DFT results

When the (11-20) surface of Al3PAs2 (P3m1) (8.0 Å film) is calculated with SCAN, the ionisation energy is 5.75 eV.
When antifluorite magnesium silicide(110) (4.5 Å film) is calculated with PBE, the theoretical VBM–CBM gap is 0.56 eV. In experiments on bulk Mg2Si (antifluorite, Fm-3m), the band gap is 0.77 eV (0 K, indirect).